With r2SCAN0+SOC, we obtain for Ga5NPAs3 [Cm] a calculated energy band gap of 1.53 eV.
Calculations on TaVPt2Al2 [P-4m2] with HSE06 yield a calculated energy band gap of 0.72 eV.
Calculations on Mg2Sc2Cu [I4/mmm] with HSE06 yield a bulk elastic modulus of 56 GPa.
Calculations on MgHgO2 [C2/c] with DD-RSH-CAM yield a calculated energy band gap of 3.86 eV.